gas-phase reaction WCl5(OH2) → WCl5 + H2O; PBE0-D3(BJ); W-O bond distance to the departing ligand in the reactant complex 2.248 Å; sum of Wiberg-Mayer bond orders to the leaving ligand 0.29; k_rel (relaxed force constant) of the bond undergoing dissociation 84 N/m; Σq_Bader over the atoms of the leaving ligand, reactant state 0.08 e; electronic dissociation energy to unrelaxed fragments 110 kJ mol⁻¹
gas-phase reaction WF5(OMe) → WF5 + OMe; PBE0-D3(BJ); W-O bond distance to the departing ligand in the reactant complex 1.810 Å; sum of Wiberg-Mayer bond orders to the leaving ligand 1.12; k_rel (relaxed force constant) of the bond undergoing dissociation 511 N/m; Σq_Bader over the atoms of the leaving ligand, reactant state -0.38 e; electronic dissociation energy to unrelaxed fragments 495 kJ mol⁻¹